TASK on r2SCAN+rVV10 geometries predicts that a shorted capacitor of monoclinic (P21/c) ZrO2 (001) between O-ended IrO2(100) electrodes (8 cation planes thick, clamped to the polar phase's lattice, twofold axis a along the polar phase's long axis, rutile IrO2 strained to fit the film, single domain) (remark: the same calculation in HSE06 missed its lab check; an electrode reconstructed) has an electron barrier (mean of both interfaces) of 2.62 eV and a hole barrier (mean of both interfaces) of 2.33 eV.

PBEsol on r2SCAN+rVV10 geometries predicts that a shorted capacitor of wurtzite Al0.86B0.14N (0001) between Al(111) electrodes (8 cation planes thick, ordered alloy with zigzag chains of the rarer cation, fcc Al strained to fit the film, abrupt single-domain model) (remark: the same calculation in HSE06 missed its lab check; the electrode is strained by up to 5.2%; an electrode reconstructed) has an electron barrier (interface that the polarization points away from) of 2.25 eV, an electron barrier (interface that the polarization points toward) of 2.28 eV, a hole barrier (interface that the polarization points away from) of 2.21 eV and a hole barrier (interface that the polarization points toward) of 2.18 eV.